| Crystal | Symmetry | Case | Method | Computed max. energy gap near EF [eV] | Computed energy of the lowest unoccupied state relative to the highest occupied state [eV] |
|---|---|---|---|---|---|
| ordered CdSe0.25Te0.75 | No. 115 | neutral Se-site vacancy, 32-atom simulation cell | GGA-PBEsol | 0.968 | 0.968 |